* TaMoW2CN3 (P3m1): revPBE+SOC (remark: doubtful: it includes the strain energy of another functional's geometry) formation energy from the elements -0.28 eV per atom
* CoPtNi (Imm2): DFT (PBE) formation energy from the elements -0.08 eV per atom
* Ti$_{2}$CN (R$\bar{3}$m): r2SCAN meta-GGA formation energy from the elements -1.54 eV per atom
* AlGa$_{7}$Te$_{2}$Se$_{2}$S$_{4}$, isolated sheet: r2SCAN meta-GGA formation energy from the elements -0.66 eV per atom